Computed values

At the transition-state theory on HSE06-D3(BJ)//r2SCAN+rVV10 level, the reaction [C6H4N3]* + HfCp(NMe2)3 → NMe2* + [C6H4N3]Hf(C5H5)(NMe2)2 (HfCp(NMe2)3 = (cyclopentadienyl)tris(dimethylamido)hafnium) at a full inhibitor layer of benzotriazole (bound by benzotriazole + NH2* → C6H4N3* + NH3; 3.4 per nm²) on a-Si3N4 with an areal density of 4.3 per nm² for NH2 and 4.3 per nm² for NH (supercell area 1.16 nm², p_gas = 10 Pa) (remark: not checked against measurements; from a constrained structure, not a true saddle; its edge-sharing tetrahedra may be unusually reactive; one patch of a glass that a learned potential made; the slab has a lower form; with estimated vibrations) shows an Arrhenius activation energy for reaction from the adsorbed state (250 °C) of 5.38 eV, a log10 of the rate constant from the adsorbed state in s⁻¹ at 250 °C of -40.8 and a decadic logarithm of the reaction probability per incident molecule at 250 °C of -53.2.
At the DFT (r2SCAN) level, Ga migration by the interstitial mechanism in HfSiO4 (space group I41/amd) (path: the lowest for long-range travel along one line, charge +1) (remark: not checked against measurements) shows an E_mig of 0.13 eV, a migration volume ΔVm = ∂Em/∂P of 1.5 Å³, a dE_m/dε for in-plane biaxial strain, (001) plane (ε > 0 in tension) of -49 meV/% and a strain sensitivity of the diffusion (migration) barrier, ∂Em/∂ε, uniaxial stress along [100], tension positive of -23 meV/%.
At the optB88-vdW//rev-vdW-DF2 level, NH2NH adsorbed on N/Ti-terminated TiN(100) (remark: the same calculation in rev-vdW-DF2 missed its lab check) shows an energy of formation from NH3(g) and H2(g) of 0.82 eV.
At the rev-vdW-DF2 level, the bond scission of adsorbed CH3N(C)CH2CH(CH3)O that gives CH3N(C)CH2CH(CH2)O* and H* on nickel (111) (remark: not checked against measurements) shows an energy change of the surface reaction, each species adsorbed on its own of 0.58 eV.